DFT results

wurtzite GaN (space group P63mc), Ge on Ga's site next to a vacancy of Ga, charge -1, spin 1/2, about Cs symmetry, nucleus: Ga with 4 N at 1.92 to 1.97 Å, 1.92 Å from the atom with the most spin / HSE06 hybrid DFT / C_Q(⁶⁹Ga) 14.1 MHz / asymmetry parameter η 0.04 / site spin magnetisation (Voronoi-cell integration) -0.004 electrons / site-projected net spin of s character (PAW sphere) -0.006 electrons / site-projected net spin of p character (PAW sphere) -0.011 electrons / integrated d spin density inside the atomic PAW sphere 0.009 electrons